Computed values

Compound & Space group & System & Method & Remark & Average nearest-neighbor outward relaxation at the defect site [angstrom] & Largest atomic shift in the host crystal [angstrom] \\
\hline
orthorhombic Pt$_2$Co$_4$TaTi & Pmm2 & neutral vacant cobalt site (Va$_{Co}$) (site 1 of 4), 32 atoms/cell & DFT (r2SCAN) & doubtful & -0.003 & 0.062 \\
tetragonal CrOF$_3$ & P4$_1$ & neutral vacant oxygen site (Va$_{O}$), 40 atoms/cell & hybrid DFT (HSE06) & - & 0.645 & 0.648 \\
orthorhombic ordered Ni$_2$Ge$_{0.75}$Si$_{0.25}$ & Imm2 & neutral vacant nickel site (Va$_{Ni}$) (site 1 of 5), 36 atoms/cell & DFT (r2SCAN) & - & -0.070 & 0.294 \\
cubic GaCoFeSi & F-43m & neutral vacant gallium site (Va$_{Ga}$), 32 atoms/cell & DFT (r2SCAN) & - & -0.006 & 0.072 \\
tetragonal AuPd$_9$Ta$_2$ & P4/mmm & neutral vacant palladium site (Va$_{Pd}$) (site 4 of 4), 24 atoms/cell & DFT (r2SCAN) & - & -0.034 & 0.110 \\
Al7As2Sb5 & Cm & neutral Al vacancy (site 7 of 7), 42-atom cell & DFT (r2SCAN) & - & -0.265 & 0.284 \\
orthorhombic ordered In$_{0.25}$Al$_{0.75}$As$_{0.75}$Sb$_{0.25}$ & Amm2 & neutral aluminum antisite on the arsenic site (Al$_{As}$) (next to 3 Al and 1 In), 32 atoms/cell & DFT (r2SCAN) & - & 0.073 & 0.185 \\
tetragonal CoTbC & P4$_2$/mmc & neutral vacant cobalt site (Va$_{Co}$), 24 atoms/cell & DFT (PBEsol) & - & 0.006 & 0.112 \\